Calculated properties

triclinic Ag2Te2Se (P-1); hybrid DFT (HSE06); calculated band gap 0.00 eV
tetragonal ZrAg5 (P4/mmm); DFT (r2SCAN); calculated band gap 0.00 eV